DFT results

MACE-MPA-0 (machine-learned potential) gives the (010) face of intermetallic RhCoPt2 (space group C2/m) (film thickness 8.1 Å) a γ_surf of 2.16 J/m^2.